First-principles data

Within PET-OMat-S+D3(BJ) (machine-learned potential), Al2BAs2Sb (Imm2) is found to have a volume of 21.2 Å³/atom. Within PET-OMAD-S+D3(BJ) (machine-learned potential), Al4P2AsSb (Pmm2) (at 2 GPa) is found to have a volume of 21.8 Å³/atom. Within optB88-vdW, AgAl2O3Br (Cm) is found to have a volume of 15.4 Å³/atom. Li2PbGeS4 (I-42m) (+1.2% uniaxial strain along [001]) was studied in PET-OMAD-S (machine-learned potential), where its volume equals 20.4 Å³/atom. TaNiSi (F-43m) (at 15 GPa) was studied in PBEsol, where its volume equals 13.8 Å³/atom. Within PBEsol, Rb2KIrO6 (Fm-3m) is found to have a volume of 17.2 Å³/atom. Within r2SCAN+D4, CdSiN2 (I-42d) (at 4 GPa) is found to have a volume of 11.5 Å³/atom. ordered CdAlSi0.5Ge0.5N3 (P1) was studied in HSE06, where its volume equals 11.7 Å³/atom. Within r2SCAN, RbPbTlBr6 (P312) (+0.75% biaxial strain in the (11-20) plane) is found to have a volume of 40.7 Å³/atom. La3Zr2N4 (P-3m1) was studied in LAK, where its volume equals 17.9 Å³/atom. Within LDA, In8SnPb (C2/m) is found to have a volume of 25.4 Å³/atom. Within SOGGA, AlB2P3 (P3m1) is found to have a volume of 14.0 Å³/atom.